[DFT (r2SCAN)] Ba₃RaN in Cmcm, orthorhombic: current spin polarisation (positive for majority spin) = 0.0 %, ωp,min over all directions = 1.59 eV, largest principal value of the plasma frequency tensor = 1.85 eV, ρλ = 41.3 10⁻¹⁶ Ω m², minimum ρλ over the transport axes = 35.8 10⁻¹⁶ Ω m², ρλ along the worst axis = 53.2 10⁻¹⁶ Ω m²
[DFT (r2SCAN)] Ir₂LaB₂ in Fddd, orthorhombic: current spin polarisation (positive for majority spin) = 0.0 %, ωp,min over all directions = 2.95 eV, largest principal value of the plasma frequency tensor = 4.47 eV, ρλ = 17.4 10⁻¹⁶ Ω m², minimum ρλ over the transport axes = 12.6 10⁻¹⁶ Ω m², ρλ along the worst axis = 23.6 10⁻¹⁶ Ω m²
[DFT (r2SCAN)] Sn₂AgLa in P4/mmm, tetragonal: current spin polarisation (positive for majority spin) = 0.0 %
[DFT (r2SCAN)] GaLuC in Cmcm, orthorhombic: current spin polarisation (positive for majority spin) = 0.0 %
[r²SCAN+rVV10] ZrKSe₂ in P6₃/mmc, hexagonal: current spin polarisation (positive for majority spin) = -2 %, root-mean-square band velocity at EF = 4.06 10⁵ m/s, ωp,min over all directions = 0.28 eV, ρλ = 39.0 10⁻¹⁶ Ω m², minimum ρλ over the transport axes = 26.3 10⁻¹⁶ Ω m², largest principal value of the plasma frequency tensor = 2.99 eV
[DFT (r2SCAN)] GaCa in Cmcm, orthorhombic: current spin polarisation (positive for majority spin) = 0.0 %
[DFT (r2SCAN)] ReHfScC₃ in P6̄m2, hexagonal: current spin polarisation (positive for majority spin) = 0.0 %, ωp,min over all directions = 0.28 eV, largest principal value of the plasma frequency tensor = 2.70 eV, ρλ = 58.1 10⁻¹⁶ Ω m², minimum ρλ over the transport axes = 38.9 10⁻¹⁶ Ω m², Fermi velocity vF = 5.66 10⁵ m/s
[DFT (r2SCAN)] Cu₂LaSi₂ in I4/mmm, tetragonal: current spin polarisation (positive for majority spin) = 0.0 %
[DFT (r2SCAN)] Pd₂ThLaP₂ in P3̄m1, trigonal: current spin polarisation (positive for majority spin) = 0.0 %, ωp,min over all directions = 1.58 eV, largest principal value of the plasma frequency tensor = 2.72 eV, ρλ = 26.8 10⁻¹⁶ Ω m², minimum ρλ over the transport axes = 21.9 10⁻¹⁶ Ω m², ρλ along the worst axis = 47.9 10⁻¹⁶ Ω m²
[DFT (PBE)] CaC2 in Immm: current spin polarisation (positive for majority spin) = 0.0 %, maximum-to-median ratio of the three principal plasma frequencies = 1.5
[DFT (r2SCAN)] cubic antiperovskite SnBa₃N: current spin polarisation (positive for majority spin) = 0.0 %, ωp,min over all directions = 2.86 eV, largest principal value of the plasma frequency tensor = 2.86 eV, ρλ = 18.9 10⁻¹⁶ Ω m², minimum ρλ over the transport axes = 18.9 10⁻¹⁶ Ω m², ρλ along the worst axis = 18.9 10⁻¹⁶ Ω m²
[DFT (r2SCAN)] Heusler Ga₂RhLi: current spin polarisation (positive for majority spin) = 0.0 %
[DFT (r2SCAN)] Bi₃Ti₃RbTe in R3̄m, rhombohedral: current spin polarisation (positive for majority spin) = 0.0 %, ωp,min over all directions = 0.25 eV, largest principal value of the plasma frequency tensor = 2.92 eV, ρλ = 35.6 10⁻¹⁶ Ω m², minimum ρλ over the transport axes = 23.9 10⁻¹⁶ Ω m², root-mean-square band velocity at EF = 3.78 10⁵ m/s
[DFT (PBEsol)] NiZrP in Pnma, orthorhombic: current spin polarisation (positive for majority spin) = 0.0 %
[DFT (r2SCAN)] TaCaN₂ in R3̄m, rhombohedral: current spin polarisation (positive for majority spin) = 0.0 %
[r²SCAN+rVV10] KCu4P2 in Cmmm: current spin polarisation (positive for majority spin) = 0.0 %, root-mean-square band velocity at EF = 6.74 10⁵ m/s, ωp,min over all directions = 3.38 eV, ρλ = 14.4 10⁻¹⁶ Ω m², minimum ρλ over the transport axes = 11.6 10⁻¹⁶ Ω m², ρλ along the worst axis = 25.9 10⁻¹⁶ Ω m²
[DFT (r2SCAN)] Ag₃Pt in Pm3̄m, cubic: current spin polarisation (positive for majority spin) = 0.0 %
[DFT (r2SCAN)] YPt5Al2 in I4/mmm: current spin polarisation (positive for majority spin) = 0.0 %, ωp,min over all directions = 4.13 eV, largest principal value of the plasma frequency tensor = 4.27 eV, ρλ = 23.2 10⁻¹⁶ Ω m², minimum ρλ over the transport axes = 21.9 10⁻¹⁶ Ω m², ρλ along the worst axis = 23.9 10⁻¹⁶ Ω m²
[DFT (r2SCAN)] BiPdBa in P6₃/mmc, hexagonal: current spin polarisation (positive for majority spin) = 0.0 %, ωp,min over all directions = 0.95 eV, largest principal value of the plasma frequency tensor = 4.76 eV, ρλ = 19.5 10⁻¹⁶ Ω m², minimum ρλ over the transport axes = 13.7 10⁻¹⁶ Ω m², ρλ along the worst axis = 134.9 10⁻¹⁶ Ω m²
[DFT (r2SCAN)] Al₃Ni₅ in Cmmm, orthorhombic: current spin polarisation (positive for majority spin) = 0.0 %, ωp,min over all directions = 3.35 eV, largest principal value of the plasma frequency tensor = 4.50 eV, ρλ = 12.7 10⁻¹⁶ Ω m², minimum ρλ over the transport axes = 10.7 10⁻¹⁶ Ω m², ρλ along the worst axis = 18.8 10⁻¹⁶ Ω m²
[DFT (r2SCAN)] BeCu₄Ca in P6̄m2, hexagonal: current spin polarisation (positive for majority spin) = 0.0 %, ωp,min over all directions = 4.78 eV, largest principal value of the plasma frequency tensor = 7.96 eV, ρλ = 11.5 10⁻¹⁶ Ω m², minimum ρλ over the transport axes = 6.9 10⁻¹⁶ Ω m², ρλ along the worst axis = 17.4 10⁻¹⁶ Ω m²
[DFT (r2SCAN)] Zr2Rh in P6222: current spin polarisation (positive for majority spin) = 0.0 %, ωp,min over all directions = 1.74 eV, largest principal value of the plasma frequency tensor = 1.77 eV, ρλ = 27.5 10⁻¹⁶ Ω m², minimum ρλ over the transport axes = 26.9 10⁻¹⁶ Ω m², ρλ along the worst axis = 27.8 10⁻¹⁶ Ω m²
[DFT (PBE)] gamma′-Fe4N in Pm-3m: current spin polarisation (positive for majority spin) = 37 %, ω_p²(majority spin) − ω_p²(minority spin) = 5.2 eV²
[DFT (r2SCAN)] Mo₂Ta₃Se₂ in I4/mmm, tetragonal: current spin polarisation (positive for majority spin) = 0.0 %, ωp,min over all directions = 1.11 eV, largest principal value of the plasma frequency tensor = 4.52 eV, ρλ = 20.3 10⁻¹⁶ Ω m², minimum ρλ over the transport axes = 14.0 10⁻¹⁶ Ω m², ρλ along the worst axis = 189.7 10⁻¹⁶ Ω m²
[DFT (r2SCAN)] PdTh in Cmcm, orthorhombic: current spin polarisation (positive for majority spin) = 0.0 %
[DFT (r2SCAN)] IrScAs in Pnma, orthorhombic: current spin polarisation (positive for majority spin) = 0.0 %, ωp,min over all directions = 2.05 eV, largest principal value of the plasma frequency tensor = 3.07 eV, ρλ = 21.7 10⁻¹⁶ Ω m², minimum ρλ over the transport axes = 16.9 10⁻¹⁶ Ω m², ρλ along the worst axis = 39.2 10⁻¹⁶ Ω m²
[DFT (r2SCAN)] Pt₂Mg₂Ca in I4/mmm, tetragonal: current spin polarisation (positive for majority spin) = 0.0 %
[r²SCAN+rVV10] Zr₅Te₄ in I4/m, tetragonal: current spin polarisation (positive for majority spin) = 0.0 %, root-mean-square band velocity at EF = 3.04 10⁵ m/s, ωp,min over all directions = 2.42 eV, ρλ = 25.1 10⁻¹⁶ Ω m², minimum ρλ over the transport axes = 24.6 10⁻¹⁶ Ω m², ρλ along the worst axis = 26.3 10⁻¹⁶ Ω m²
[DFT (r2SCAN)] Ag₂BaSb₂ in I4/mmm, tetragonal: current spin polarisation (positive for majority spin) = 0.0 %, ωp,min over all directions = 1.32 eV, largest principal value of the plasma frequency tensor = 4.14 eV, ρλ = 33.8 10⁻¹⁶ Ω m², minimum ρλ over the transport axes = 24.2 10⁻¹⁶ Ω m², ρλ along the worst axis = 167.5 10⁻¹⁶ Ω m²
[DFT (r2SCAN)] Th₂AuON in I4̄m2, tetragonal: current spin polarisation (positive for majority spin) = 0.0 %
[r²SCAN+rVV10] Zr₂CBr₂ MXene: current spin polarisation (positive for majority spin) = 0.0 %, root-mean-square band velocity at EF = 4.08 10⁵ m/s, ρλ = 55.2 10⁻¹⁶ Ω m², minimum ρλ over the transport axes = 37.6 10⁻¹⁶ Ω m², largest principal value of the plasma frequency tensor = 2.67 eV, mean in-plane plasma energy ħω_p = 2.67 eV
[r²SCAN+rVV10] In₅Hf₂C in R3̄m, rhombohedral: current spin polarisation (positive for majority spin) = 0.0 %, root-mean-square band velocity at EF = 8.06 10⁵ m/s, ωp,min over all directions = 2.59 eV, ρλ = 16.3 10⁻¹⁶ Ω m², minimum ρλ over the transport axes = 12.0 10⁻¹⁶ Ω m², ρλ along the worst axis = 58.0 10⁻¹⁶ Ω m²